According to B3LYP-D4/C-PCM with no outer waters, the MoO2(HPO4)(H2PO4)(OH)(H2O)²⁻ ion in water solution (distorted octahedral, singlet, ligand bound by 2 phosphoryl O, protonated at phosphoryl O ×3; ligand, in any protonation state: phosphate) has a maximum harmonic vibrational wavenumber of 3769 cm⁻¹.
At the LC-ωPBE-D3(BJ)/SMD//B3LYP-D4 level, the splitting of Si(OH)F2-OSiH3 (model cluster for SiO2) at its Si–O bond by the HF2⁻ anion together with the NH4⁺ cation in aqueous medium (reactants plus 3 explicit H2O, preformed etchant complex conc. 1 M, associative mechanism) (remark: this method missed its lab check) shows an overall free-energy barrier ΔG‡ (25 °C, largest climb from the reactants or any earlier minimum) of 43.6 kJ mol⁻¹ and a decadic logarithm of the Eyring–Polanyi rate per bond in s⁻¹ at 25 °C with the pre-formed etchant complex at 1 mol dm⁻³ of 5.1.
At the transition-state theory on r2SCAN+rVV10 level, the reaction Si-N + CH3OH → Si-OCH3 + H-N of one molecule with one Si-N bond in amorphous hydrogenated silicon carbonitride (a-SiCN:H) containing 39 at.% hydrogen (Si36N22C28H54 model) (local environment of one bond chosen for a low-lying saddle point: length 1.77 Å, target Si attached to 2 N and 2 C, departing N attached to 1 H and 2 Si at 116° and 118° relative to the bond) (remark: not checked against measurements; the glass is a bond-switching model; the attacked bond doesn't fully break; no tunnelling or back reaction) shows a lg A at 25 °C (prefactor A in s⁻¹, incl. ZPVE contribution) of 12.8, a log10 of the first-order rate constant in s⁻¹ at 400 °C for a molecule adjacent to the bond of 5.0, a log10 per-bond rate (s⁻¹, equilibrated with 1 bar of gas, 400 °C) of 1.4, a lg A at 400 °C (prefactor A in s⁻¹, incl. ZPVE contribution) of 11.9, a log10 of the first-order rate constant in s⁻¹ at 900 °C for a molecule adjacent to the bond of 7.7 and a log10 per-bond rate (s⁻¹, equilibrated with 1 bar of gas, 900 °C) of 2.7.
According to r2SCAN with HSE06 band edges, Cr in an interstitial position in FeSi-type RuSi in P213, #198 (remark: a lower state may be missing; a further charge may be stable; this method missed its lab check) has a minimum stable charge q_min of 1 e.
At the rev-vdW-DF2 level, H adatom on the Ir(111) surface with an initial Si areal density of 15.5 nm⁻² (slab area 1.61 × 10⁻¹⁴ cm² per cell) (remark: this method missed its lab check on clean surfaces) shows a ΔEf (vs. H2(g)) of -0.03 eV.
At the HSE06 on r2SCAN+rVV10 geometries level, the (110) 180° DW in the tetragonal phase of PbTiO3 (held at its room-temperature lattice) (remark: not checked against measurements) shows a calculated energy gap (of a single domain, on the supercell's k-mesh) of 2.91 eV, a calculated energy gap (with the walls, on the supercell's k-mesh) of 2.91 eV, a ΔEv (relative to single domain) of -0.04 eV and a conduction band edge relative to a single domain's of -0.04 eV.
At the PBEsol level, substitutional Al on the Hf sublattice paired with a single Hf vacancy in Al3Hf in I4/mmm, #139 (Al3Ti-type structure) (remark: not checked against measurements; its lowest form is 2 × Hf vacancy plus Al interstitial) shows a binding energy Eb (isolated defects minus complex) for 2 × Hf vacancy and Al interstitial of 1.40 eV.
At the r2SCAN level, a Si dangling bond (backed by three O) near the interface of SiO2 on Si(001) under 1.5% biaxial tension (3.6 Å into the amorphous SiO2 from interface 2) (remark: one site in one model; one charge is only metastable; a lower electronic state wasn't relaxed; the same calculation in HSE06 missed its lab check) shows a 0/-1 CTL with respect to the VBM of Si of 1.26 eV.
At the r2SCAN level, C on Ge's site next to Si on Ge's site in diamond-cubic Ge in Fd-3m (at the measured lattice, charge 0, atom: Ge with 1 C at 2.12 Å and 3 Ge at 2.50 to 2.51 Å, 2.1 Å from the defect) shows a ground-state Bader charge of Ge of 0.32 e and a defect-induced change in the Bader charge on germanium of 0.32 e.
According to CCSD(T)//ωB97X-D3(BJ), the gas-phase dissociation ZnCl2(OH2) → ZnCl2 + H2O (remark: not checked against measurements) has a dissociation energy at 0 K of 0.58 eV.
According to r2SCAN+rVV10, a free-standing (-101) film of 8 cation layers cut from monoclinic (P21/c) Hf0.5Zr0.5O2 (Hf and Zr in alternate planes, with 1 H2O taken up on each face per 35 Å² cell) (remark: not checked against measurements; sensitive to the arrangement of H; the k-mesh can miss a band edge) has an ionisation energy (mean of both faces) of 6.98 eV, a mean electron affinity of the two faces of 2.58 eV and a calculated energy gap (counting any surface states) of 4.40 eV.
At the CCSD(T)//ωB97X-D3(BJ) level, the gas-phase ion-pair formation e⁻ + AlMe3(OMe2) → AlMe3⁻ + Me2O⁺ + e⁻ (remark: not checked against measurements) shows a 0 K thermochemical limit for the reaction of 10.83 eV.